First-principles data

At the rev-vdW-DF2 level, the reaction Mo(C6H6)2(g) + 9 CH3OH(g) → Mo(s) + 9 CO(g) + 12 CH4(g) (remark: this method missed its lab check, putting depositions too far uphill) shows an electronic reaction energy of -0.02 eV, a reaction free energy with each gas at 1 bar (200 °C) of -8.70 eV, a reaction free energy with each gas at 1 bar (300 °C) of -10.25 eV and a reaction free energy with each gas at 1 bar (400 °C) of -11.79 eV.